DFT results

[r2SCAN+D3(BJ)] HfS3 (space group P21/m): shortest distance from Hf to its first shell of neighbours = 2.574 Å, longest distance from Hf to its first shell of neighbours = 2.701 Å
[GGA-PBEsol] BaSrPt2O6 (space group Amm2), on the lattice of BaCaPt2O6 (remark: doubtful): static dielectric constant = 13.3
[mBJ] AlScCO (space group R-3m, No. 166): computed band gap = 1.07 eV
[MACE-MPA-0 (machine-learned potential)] SnSc2Se (space group R-3m, No. 166): lowest optical phonon at the zone centre (negative if imaginary) = 109.7 cm⁻¹
[r²SCAN] LuSr2AsO6 (space group Fm-3m, No. 225): formation energy = -2.86 eV per atom
[HSE] LaCuO2 (space group C2/m): computed band gap = 3.91 eV
[optB86b-vdW] Sb2Te3 (diantimony tritelluride) (space group P-3m1, No. 164): computed band gap = 0.17 eV [lab value: Sb2Te3 (rhombohedral, R-3m): band gap 0.3 eV]
[GGA-PBEsol] GaK2O2F (space group P-3m1, No. 164): formation energy = -2.00 eV per atom
[r²SCAN] CdSnAs2 (cadmium tin diarsenide) (space group P-4m2, No. 115), -1.2% (001) biaxial strain: lattice constant a = 4.227 Å, lattice constant c = 6.280 Å, density = 5.638 g/cm³, mean distance to the nearest neighbour = 2.632 Å, shortest distance from Sn to its first shell of neighbours = 2.634 Å, longest distance from Sn to its first shell of neighbours = 2.634 Å [lab value: unstrained CdSnAs2 (chalcopyrite, I-42d): density 5.72 g/cm³]
[TPSSh] double perovskite NbScBa2O6 (space group Fm-3m, No. 225): computed band gap = 3.76 eV
[TASK] BiCoZr (space group F-43m, No. 216), uniaxial strain ∥ [110]: +2%, transverse dimensions constant: computed band gap = 1.25 eV
[PET-OMat-S (machine-learned potential)] Pt2NiIr2 (space group R-3m, No. 166) (remark: without LO-TO splitting): highest zone-center phonon frequency = 242 cm⁻¹